First-principles data

According to DFT-PBEsol, a film with its surfaces parallel to the (010) planes of Rb2NiS2 (≈11-Å-thick layer with the outermost S substituted by Se, indices in the ordered crystal's lattice basis) has a mean nearest-neighbor separation of 2.634 angstrom, a distance between the outermost atomic planes of 10.04 angstrom and a nearest-neighbor distance between a substituted site and the rest of the film of 2.328 angstrom. According to vdW-DF3-opt2, the (100) surface of Sr2Ca2SbBiO in I4mm (11.9 Å film) (remark: doubtful: it includes the strain energy of another functional's geometry) has a γ_surf of 1.01 J/m2. At the DFT-r2SCAN level, Pd3Au2Mg in Cmmm shows an electronic density of states near the Fermi level (within about 0.4 eV) of 0.411 states/eV per atom. According to DFT-PBEsol, neutral H at an interstitial site in Sc2HfS4 in Cmmm (relative to the pure elements, supercell of 28 atoms) has a ΔE_f of 0.63 eV. At the MACE-MPA-0 (machine-learned potential) level, RhPt4Al5 in P4/m (remark: doubtful: it relaxed to a cell whose proportions differ from the given one's by over 8%) shows an isotropic shear modulus μ (Hill approximation) of 62.26 GPa, an aggregate Young's modulus Y (VRH) of 169.8 GPa, a second-order elastic constant C11 of 283.7 GPa, a second-order elastic constant C12 of 144.2 GPa, a second-order elastic constant C13 of 184.9 GPa and a second-order elastic constant C33 of 282.4 GPa. According to SOGGA11-X, Si substituting for Ge (site 1 of 2) in Al2Ge2O7 in P21/m (substitution level 1/8) has a calculated largest energy gap near the Fermi level of 7.292 eV and a calculated E_gap (HOMO-LUMO) of 7.292 eV. At the DFT-r2SCAN level, SrAg6In4 in P3 shows a length of lattice vector a of 7.773 angstrom and a c-axis lattice parameter of 4.660 angstrom. At the DFT-PBEsol level, ordered Sr1.5Ca1.5Zn2Ga in P3m1 shows a V/N of 25.8 Å3/atom. According to DFT-HSE06, a Mg2LaZn2(100) slab in I4/mmm (4.3 Å thin film) has a work function Φ of 3.34 eV. According to DFT-r2SCAN, RbH4VO2F4 in C2/c has a maximum local spin moment of 1.627 μB. According to MS0, a film with its surfaces parallel to the (100) planes of Ag8Ge (thickness ~9 Å, Au replacing the outermost Ag atoms) has a work function Φ of 4.96 eV. According to DFT-r2SCAN, a Sc2MnGe2(100) slab in P4/mbm (9.8 Å thin film) (remark: not the ground state) has an electronic density of states near the Fermi level (within about 0.2 eV) of 0.530 states/eV per atom, a spin polarization around the Fermi energy of 9.99 % and a maximum local spin moment of 4.202 μB. According to PBE0, Ag substituting for Ge in thortveitite-type Sc2Ge2O7 in C2/m (1 in 6) has a calculated largest energy gap near the Fermi level of 2.986 eV, a calculated E_gap (HOMO-LUMO) of 2.695 eV, a total magnetic moment per cell of 1 μB and a maximum local spin moment of 0.678 μB. At the r2SCAN+rVV10 level, P substituting for N in ZnGaNO in Pca21 (1 in 8) shows a calculated largest energy gap near the Fermi level of 1.512 eV and a calculated E_gap (HOMO-LUMO) of 1.512 eV. According to DFT-r2SCAN, a MnRhP(001) slab in Pnma (3.5 Å thin film) has a calculated energy band gap of 0.00 eV. According to DFT (LDA), Si substituting for Al (site 3 of 3) in Sc6InAl5 in C2/m (substitution level 1/10) has an electronic density of states near the Fermi level (within about 0.4 eV) of 0.668 states/eV per atom. At the HISS level, the (010) surface of Sr2IrAuIn4 in Amm2 (11.2 Å film) shows an electronic density of states near the Fermi level (within about 0.2 eV) of 0.517 states/eV per atom. According to DFT-PBEsol, Co substituting for Zn in ZnSiO3 ilmenite (substitution level 1/8) has a total magnetic moment per cell of 3 μB and a maximum local spin moment of 2.497 μB. At the DFT-HSE06 level, a Pt2Pd7(10-10) slab in P-62m (19.7 Å thin film) (remark: doubtful: it includes the strain energy of another functional's geometry) shows a γ_surf of 1.41 J/m2. At the DFT-HSE06 level, K5CoSeO2 in P4/mmm shows a calculated E_gap (HOMO-LUMO) of 2.186 eV and a maximum local spin moment of 1.857 μB. At the DFT-PBEsol level, BaSrMgHgN in Pmmm shows an electronic density of states near the Fermi level (within about 0.4 eV) of 0.608 states/eV per atom and a maximum zone-centre phonon frequency ω_max of the modelled cell of 560.7 cm⁻¹. At the SG4 level, a neutral vacancy on the Ru sublattice (next to 8 Ru, 2 Ta and 2 Ti) in TiTaRu6 in P4/mmm (relative to the pure elements, supercell of 32 atoms) (remark: doubtful: it includes the strain energy of another functional's geometry) shows a ΔE_f of 2.39 eV. According to WC, the (0001) surface of Ta4Mo in R-3m (14.1 Å film) has an electronic density of states near the Fermi level (within about 0.2 eV) of 1.249 states/eV per atom. At the DFT-r2SCAN level, the (100) surface of ScFeSi in P4/nmm (7.8 Å film) (remark: doubtful) shows a magnetic moment per atom of 0.09 Bohr magnetons per atom. At the BEEF-vdW level, the (110) surface of TaPt8 in I4/mmm (5.9 Å film) shows an electronic density of states near the Fermi level (within about 0.2 eV) of 0.956 states/eV per atom. At the DFT-r2SCAN level, a Sr2MnTeO6(100) slab in I4/m (11.2 Å thin film) (remark: not the ground state) shows a maximum local spin moment of 3.340 μB. At the r2SCAN+D3(BJ)-ATM level, a neutral vacancy on the P sublattice (site 1 of 2) in In6N2P3As in Cm (calculated in a cell of 36 atoms) shows a calculated E_gap (HOMO-LUMO) of 0.000 eV. According to DFT-HSE06, a film with its surfaces parallel to the (001) planes of ZrS2 (~13 Å thick) has a calculated minimum vertical band gap of 1.234 eV. At the GAM level, a SrPdIn(10-10) slab in P-62m (19.6 Å thin film) (remark: doubtful: it includes the strain energy of another functional's geometry) shows a γ_surf of 0.61 J/m2. According to DFT (LDA), D03 Fe3Ni has an electronic density of states near the Fermi level (within about 0.4 eV) of 1.332 states/eV per atom, a spin polarization around the Fermi energy of -36.24 %, a maximum local spin moment of 2.482 μB, a MAE (positive for easy axis) of 0.000 meV per atom, a magnetocrystalline anisotropy energy per unit volume (positive values favor an easy axis) of 0.000 MJ/m³ and an element-resolved orbital moment for the most magnetic element of 0.051 μB. According to BEEF-vdW, TiIr2RhAl4 in R-3m (remark: not the ground state) has a magnetic moment per atom of 0.21 Bohr magnetons per atom. At the MACE-MPA-0 (machine-learned potential) level, P substituting for Ge in GeBiTe3 in P-1 (substitution level 1/6) shows a substitutional energy of 0.79 eV.